{"compound": "cubic Mo3Si", "space_group": "Pm-3n", "system": "Ir-for-Si substitution (Ir(Si))", "method": "DFT-r2SCAN", "remark": "not checked against measurements", "solution energy (against bulk Ir and bulk Si) [eV]": 1.11}
{"compound": "CH3CH(CH3)NH2* → CH3CH(CH3)NH* + H* on Al/Cu-terminated η2-CuAl(001) (axes b < c < a)", "method": "harmonic transition-state theory on rev-vdW-DF2", "remark": "this method missed its lab check on barriers", "log10 of the forward rate constant in s⁻¹ (200 °C)": 4.2, "log10 of the forward rate constant in s⁻¹ (300 °C)": 5.7, "log10 of the forward rate constant in s⁻¹ (400 °C)": 6.8, "log10 of the backward rate constant in s⁻¹ (300 °C, per site at unit coverages)": 2.6, "log10 of the reaction probability per collision from the gas (300 °C)": -0.1}
{"compound": "a-Ta2O5", "system": "reaction Ta-O + H2S → Ta-SH + H-O of one molecule with one Ta-O bond, at one Ta–O–Ta linkage of 133°, 1.94 Å breaking bond selected for a low-energy final state, target Ta bonded to 6 O, leaving O to 2 Ta", "method": "PBE0-D3(BJ) on r2SCAN+rVV10 geometries", "remark": "a learned potential made the glass; the attacked bond doesn't fully break", "calculated gap of the cell at Γ (in the product) [eV]": 4.30}
{"compound": "GaN", "system": "Sc-Li pair (Sc(Ga)–Li(Ga)), charge 0, spin 1, about Cs symmetry, nucleus: Sc with 4 N at 2.02 to 2.11 Å, part of the defect, 4.61 Å from the atom with the most spin", "method": "PBEsol on HSE06 geometries", "net spin on the atom (in its Voronoi cell) [electrons]": 0.017}
{"compound": "low quartz (SiO2)", "system": "S-Al pair (S(O)–Al(Si)), charge +2, spin 1/2, about C1 symmetry, nucleus: Al with 4 O at 1.66 to 1.92 Å and 1 Si at 2.62 Å, part of the defect, 3.57 Å from the atom with the most spin", "method": "PBEsol on HSE06 geometries", "net spin on the atom (in its Voronoi cell) [electrons]": 0.001}
{"compound": "clean TiN(100) after substituting O for N at 11.2 nm⁻²", "system": "recoil ejection of TiO from the surface, kick along the outward normal to the group TiO as a whole with ligands that it shared with its neighbours, which has 4 Ti-O and 3 O-Ti bonds to the surface and whose Ti lies 0.88 Å below the highest atom, 0.71 nm² cell at 0 K, one trajectory after a recoil of 7.328 eV, the departing fragment being the kicked atoms with any ligands that hung on them, less any that have broken away", "method": "r2SCAN molecular dynamics", "force pulling the departing fragment back (at 12.82 fs) [eV/Å]": 3.61, "force pulling the departing fragment back (at 25.28 fs) [eV/Å]": 3.71, "force pulling the departing fragment back (at 41.71 fs) [eV/Å]": 3.05, "force pulling the departing fragment back (at 63.97 fs) [eV/Å]": 3.45, "force pulling the departing fragment back (at 111.15 fs) [eV/Å]": 0.05, "force pulling the departing fragment back (at 167.29 fs) [eV/Å]": -0.46}
{"compound": "the aqueous cleavage of the Si-N bond of Si(OPO(OH)2)(OH)2-NHSiH3 (a cluster model of nitride in phosphoric acid) by HF with H3PO4", "system": "3 further explicit waters, etchant at 1 mol/L, its parts already together, associative path", "method": "ωB97M-V/SMD//B3LYP-D4", "remark": "this method missed its lab check", "Gibbs energy of the third intermediate relative to the separated reactants (adduct, 25 °C) [kJ/mol]": -42.1, "Gibbs energy of the fourth transition state relative to the separated reactants (Si-N breaks, 25 °C) [kJ/mol]": -10.7, "Gibbs energy of the product complex relative to the separated reactants (25 °C) [kJ/mol]": -86.7}
{"compound": "subsurface interstitial F under the Cu(111) surface", "system": "the most weakly bound atom of an adsorbed layer of 5.9 F atoms/nm² (3 per cell), with the others left on the surface, most stable site up to 2.15 Å deep", "method": "rev-vdW-DF2", "remark": "this method missed its lab check on pure metals; a host atom moved far off its site; metastable, as a structure with another adatom moved lies lower", "energy relative to F on the surface [eV]": 2.23}
{"compound": "InGaZnO4", "space_group": "P2/m", "system": "Sn on Ga's site next to a vacancy of Zn, with its cations ordered, net spin 1 μB at charge 0 and 0 μB at charge -1", "method": "r2SCAN + one-dimensional multiphonon theory with HSE06 coupling", "remark": "one charge is never the lowest (negative U); such values missed their lab check badly, and real capture can be far faster", "direct multiphonon capture cross-section at 300 K (electron capture at charge 0) [cm²]": 8.2e-21}
{"compound": "clean MgO(100) surface", "system": "etch step CF4(g) → CF3 (on 1 Mg and 1 O) + F (on 1 Mg), with the surface's Mg-O parted (CF4 breaking its C-F bond), 1.41 nm² surface cell", "method": "transition-state theory on rev-vdW-DF2//r2SCAN+rVV10", "remark": "not checked against measurements; a lower path may exist", "log10 of the rate of crossing the barrier in s⁻¹ (from the gas at 1 Torr, per free site, 25 °C)": -31.1, "log10 of the rate of crossing the barrier in s⁻¹ (from the gas at 1 Torr, per free site, 250 °C)": -17.0, "log10 of the rate of crossing the barrier in s⁻¹ (from the gas at 1 Torr, per free site, 600 °C)": -9.3, "log10 of the rate constant of crossing the barrier in s⁻¹ (from the adsorbed state, 25 °C)": -22.8, "log10 of the rate constant of crossing the barrier in s⁻¹ (from the adsorbed state, 250 °C)": -8.0}
{"compound": "subsurface nitrogen occupying an interstitial position in Ru(10-11)", "system": "N: 1.5 at./nm², strongest-binding site 2.15–4.3 Å deep", "method": "r2SCAN+rVV10 on rescaled rev-vdW-DF2 geometries", "remark": "the same calculation in rev-vdW-DF2 missed its lab check on pure metals", "absorption energy (N taken from gaseous NH3 minus 3/2 H2, negative if exothermic) [eV]": 2.58, "energy relative to N on the surface [eV]": 2.87}
{"compound": "cubic OsSi", "space_group": "Pm-3m", "system": "isolated [100] wire in vacuum, 0.94 nm in diameter,, wire stoichiometry Os8Si8, 16 atoms in the 1D unit cell", "method": "PBEsol on rescaled r2SCAN geometries", "remark": "not checked against measurements", "excess energy over the bulk crystal (0 K) [eV/atom]": 0.895, "excess energy per nominal surface area (0 K) [J/m²]": 2.65}